Simulation summary

Formula  Space group  System  Theory  Remark  Result
alpha-quartz SiO2  -  C–C complex (C_O–C_O), charge +1, spin 1/2, about C1 symmetry, nucleus: Si with 3 O at 1.59 to 1.60 Å and 1 C at 1.88 Å, 3.08 Å from the atom with the most spin  PBEsol on HSE06 geometries  this charge is never the stable one; the isotropic part lacks core polarization  Si-29 contact hyperfine constant -86.8 MHz; A_dip(²⁹Si) (A∥ = A_iso + 2A_dip) -7.34 MHz
wurtzite AlN with Ca on 8.33% of the cation sites and Zr on 8.33% of the cation sites  -  stress-free, one quasi-random Al40Ca4Zr4N48 cell  r²SCAN+rVV10  -  longitudinal wave velocity along the c axis at constant electric displacement 9.53 km/s
monoclinic HfO2(001) between TaN(001) electrodes  -  mean line of the regular N atoms inside the electrode in a stack  PBEsol on r²SCAN geometries  one small model of the interface; the stack has a lower, rebuilt form  standard deviation of the initial-state N 1s core-level shift across atoms 0.23 eV
Si-terminated hexagonal MoSi2(10-11) with adsorbed MoO2I  -  -  rev-vdW-DF2  -  shortest interfacial Mo–Si bond, adsorbate Mo to surface Si 2.46 Å; minimum Mo-Mo bond length between adsorbate and surface 2.79 Å; shortest interfacial O–Si bond, adsorbate O to surface Si 1.68 Å; shortest interfacial O–Mo bond, adsorbate O to surface Mo 2.18 Å; intramolecular Mo–I bond length of the adsorbed species 2.64 Å; longest Mo–O bond in the adsorbed species 1.99 Å
the Σ57 (774)[1-10] symmetric tilt grain boundary in bcc Nb  -  -  RPBE  not checked against measurements; the work of separation may be too high  work of separation (W_sep) 3.17 J/m^2
rutile TiO2  -  Cu substituting for Ti, charge 0, spin 3/2, about C1 symmetry, nucleus: Ti with 6 O at 1.88 to 2.10 Å, 3.49 Å from the atom with the most spin  PBEsol on HSE06 geometries  a lower, rearranged state exists  site spin magnetisation (Voronoi-cell integration) 0.003 electrons
molecular H2 trapped interstitially in an amorphous In/Ga/Zn oxide, In:Ga:Zn = 2:3:1  -  E_F = E_CBM, with respect to H2(g)  HISS  a learned potential made the glass; not checked against measurements  standard deviation of the formation energy of intact H2 over void-adjacent sites in charge state 0 0.14 eV
aqueous cleavage of the B-O bond of B(OH)2-OSi(OH)3 (a cluster model of borosilicate glass) by HF with acetic acid  -  extra explicit H2O: 3, etchant: 1 mol/L, preassociated, mechanism: associative  LC-ωPBE-D3(BJ)/SMD//B3LYP-D4  this method missed its lab check; in ωB97M-V/SMD it lies below a neighboring minimum, so is no barrier from that side  ΔG‡(TS2, H transfer) measured from the separated reactants at 25 °C 20.3 kJ/mol
ordered Ge0.25Si0.75  P-4m2  Ru substituting for Si, ordered alloy, Wyckoff 1c, site NN: 4 Si, d_avg = 2.36 Å  HSE06 hybrid DFT  a further charge may be stable; this method missed its lab check  only stable charge state q 0.00 e
gas-phase dissociation NEt⁺ (rearranged) → C2H5 + N⁺  -  parent molecule: ethylnitrene  ωB97M-V//ωB97X-D3(BJ)  not checked against measurements  dissociation energy at 0 K 10.84 eV
Si–O bond hydrolysis of the low-k SiCOH model cluster Si(CH3)(OH)2-OSiH3 in liquid water  -  3 additional explicit water molecules, pure water, associative mechanism  r²SCAN-D4/SMD//B3LYP-D4  this method missed its lab check; the change with temperature is unreliable  common logarithm of the transition-state theory (TST) rate per bond per second in pure water at 80 °C -2.6; common logarithm of the transition-state theory (TST) rate per bond per second in pure water at 160 °C -1.6
zincblende InP  -  Ni at an interstitial site, uncharged  HSE06 (partly with r²SCAN force constants) + T-matrix and Boltzmann transport  the same calculation in r2SCAN missed its lab check; rough, as an atom is too loosely held to be harmonic  κ_ph (T = 300 K, n_def = 1 × 10¹⁷ cm⁻³) 70.6 W/m·K; lattice thermal conductivity at 300 K for a defect concentration of 1 × 10¹⁸ cm⁻³ 63.4 W/m·K; k_L (300 K, defect conc. 1e19 cm⁻³) 43.2 W/m·K; lattice contribution to the thermal conductivity at 300 K with 1 × 10²⁰ defects per cm³ 21.8 W/m·K; lattice thermal conductivity κ_L (300 K, 1e21 defects/cm³) 10.5 W/m·K
tetragonal (P42/nmc) ZrO2 with Gd on 6.25% of the cation sites and compensating vacancies on 1.56% of the O sites  -  clamped to the polar phase's (001) plane at -1% biaxial strain, in its own lowest orientation, one quasi-random Zr30Gd2O63 cell  DFT-LDA  not checked against measurements  pseudocubic lattice parameter, shortest axis 4.992 Å; second-longest pseudocubic lattice parameter 5.064 Å; longest pseudocubic lattice parameter 5.164 Å
Sc/F co-substituted rutile TiO2 (1 Ti-site Sc and 1 O-site F per 8 f.u.)  -  lowest-energy configuration found, relaxed at zero stress, space group Imm2, ideal rutile axes a ≤ b, single domain, clamped, 0 K  DFT-LDA  the same calculation in r2SCAN+rVV10 missed its lab check; undoped rutile TiO2 comes out much too soft  avg. static dielectric constant κ 92.1; static κ along the a axis 94.2; static dielectric tensor component ε_bb 94.2; static dielectric tensor component ε_cc 88.0
amorphous InGaZnO4  -  O atom (bonded to 2 In and 2 Ga at 1.84 to 2.33 Å), defect-free, quenched sample 6  r²SCAN with semicore states  such values missed their lab check; a learned potential made the glass  ¹⁷O NMR quadrupolar coupling parameter C_Q -3.47 MHz
a-In-Ga-Zn-O (In:Ga:Zn = 1:3:6) containing an O_i defect  -  at a site where it rests at charge 0 as a peroxide ion, with O bonded to Zn at 2.04 Å, In at 2.27 Å, Zn at 2.34 Å, and O bonded to Zn at 1.99 Å, Zn at 2.12 Å  DD-PBE0  a learned potential made the glass; not checked against measurements, and a related check on crystals missed; one site in one model  (0/-2) CTL below the CBM 1.52 eV; (0/-2) CTL above the VBM 2.07 eV
Si(001)-2×1 surface with a single subsurface Ga atom beneath the reactive site, otherwise clean  -  reaction H* + H* → H2(g) (recombinative desorption) at neighbouring atoms of two dimers in one row (Si-H and Si-H), surface cell area 2.36 nm²  RPBE//r²SCAN+rVV10  not checked against measurements; a bare dimer is flat rather than buckled in some state; includes a rearrangement after desorption; other bonds change too  desorption energy of the gaseous product -0.46 eV
GeCl2⁺ + PH3 + 2e⁻ channel in electron ionization of gas-phase GeCl2(PH3)  -  -  ωB97M-V//ωB97X-D3(BJ)  not checked against measurements  0 K thermochemical limit for the reaction 10.47 eV
SiON wet-etch step in which HF cleaves the Si-O bond of the model cluster Si(NHSiH3)2(OH)-OSiH3 in water  -  3 additional explicit water molecules, 1 M etchant, associative pathway, not the lowest path found  LC-ωPBE-D3(BJ)/SMD//B3LYP-D4  this method missed its lab check  Gibbs free energy barrier at 25 °C (largest rise from the reactants or any preceding minimum) 55.6 kJ/mol
Ru(0001)-(2×2) with 0.25 ML of O in hcp sites  -  S atom (in F3S, which has no bond to the surface; bonded to 3 F) of reacted SF6 (split into F3S (with no bond to the surface) and 3 × F (on Ru)), coverage = 0.99/nm2  PBEsol ΔSCF on r²SCAN+rVV10 geometries  not checked against measurements; other products may be lower; a charge-transfer final state, so the main line may lie higher  XPS chemical shift of S 2p3/2 vs. S bonded to 6 F in SF6(g) (adsorbate-free surface work function added) -6.12 eV
amorphous 2:2:1 indium-gallium-zinc oxide  -  O atom (bonded to 2 In and 1 Ga at 1.81 to 2.21 Å), quenched structure 6, no defects  r2SCAN meta-GGA  such values missed their lab check; a learned potential made the glass  ¹⁷O NMR quadrupolar coupling parameter C_Q 5.00 MHz; EFG asymmetry parameter η 0.66
amorphous In-Ga-Zn oxide (In:Ga:Zn = 4:2:3)  -  O atom (bonded to 3 In; 2.91 Å from the defect) at interstitial H (charge -1; as H on metal; nearest metals Zn at 1.8 Å, In at 1.9 Å, Zn at 3.0 Å, Zn at 3.1 Å and In at 3.2 Å)  HSE06 on r²SCAN geometries  such values missed their lab check; a learned potential made the glass; usually not the lowest form at this charge  ¹⁷O NMR quadrupolar coupling parameter C_Q 4.02 MHz
H at the coincidence boundary between Ru (0001) and hexagonal wurtzite AlN (000-1) terminated by N  -  area per solute 0.76 nm², supercell with 4:3 surface cells, rotation angle 30°, in-plane strains in AlN of 0.5% and 0.5%  r2SCAN meta-GGA  not checked against measurements; an idealized interface, with no sites tried inside the AlN  min E_seg vs. interstitial solute in bulk Ru (E_seg < 0: segregation favored) -0.07 eV
(110) facet of CsCl-type RuSi, Ru/Si-terminated, with adsorbed CN  -  0.97 nm² surface supercell  optB88-vdW//rev-vdW-DF2  not checked against measurements; the surface itself rearranges  adsorbate formation energy, averaged over all adsorbates at 8.2/nm², with respect to CH4(g), NH3(g) and H2(g) 2.62 eV